Calculated properties

Au2CuAl in I-4m2
functional: DFT-r2SCAN
interband imaginary permittivity ε″ at 0.5 eV: 43
interband imaginary permittivity ε″ at 0.75 eV: 44
interband imaginary permittivity ε″ at 1 eV: 20
interband imaginary permittivity ε″ at 1.25 eV: 29
interband imaginary permittivity ε″ at 1.5 eV: 33
interband imaginary permittivity ε″ at 2 eV: 18

V2Ir9Cu in P4/mmm
functional: DFT-r2SCAN
interband imaginary permittivity ε″ at 0.5 eV: 124
interband imaginary permittivity ε″ at 0.75 eV: 69
interband imaginary permittivity ε″ at 1 eV: 61
interband imaginary permittivity ε″ at 1.25 eV: 70
interband imaginary permittivity ε″ at 1.5 eV: 63
interband imaginary permittivity ε″ at 2 eV: 49

In2As in P-3m1, trigonal
functional: r2SCAN+rVV10
interband imaginary permittivity ε″ at 3 eV: 19
interband imaginary permittivity ε″ at 5 eV: 4.5

Ti8C3O3N in R-3m
functional: DFT-r2SCAN
interband imaginary permittivity ε″ at 3 eV: 6.1
interband imaginary permittivity ε″ at 5 eV: 7.1

YCoRh2B in P4/mmm
functional: DFT-r2SCAN
interband imaginary permittivity ε″ at 3 eV: 13
interband imaginary permittivity ε″ at 5 eV: 9.5

RhCo2Si2 in P4/mbm, tetragonal
functional: DFT-r2SCAN
interband imaginary permittivity ε″ at 3 eV: 10
interband imaginary permittivity ε″ at 5 eV: 8.9

ScGe in Cmcm
functional: DFT-r2SCAN
interband imaginary permittivity ε″ at 3 eV: 15
interband imaginary permittivity ε″ at 5 eV: 12

Pd2La2GeAs in P-6m2, hexagonal
functional: DFT-r2SCAN
interband imaginary permittivity ε″ at 0.5 eV: 18
interband imaginary permittivity ε″ at 0.75 eV: 25
interband imaginary permittivity ε″ at 1 eV: 27
interband imaginary permittivity ε″ at 1.25 eV: 20
interband imaginary permittivity ε″ at 1.5 eV: 18
interband imaginary permittivity ε″ at 2 eV: 12